First-principles data

formula, symmetry, case, method, defect formation energy at the valence band maximum (q = +1) [eV], defect formation energy at the valence band maximum (q = 0) [eV], defect formation energy at the valence band maximum (q = -1) [eV]
CsYCdSe3, Cmcm, "Mg substitutional on Y (Mg_Y), in the growth that favours it most", r2SCAN+rVV10 with HSE06 band edges, 0.67, 0.79, 1.62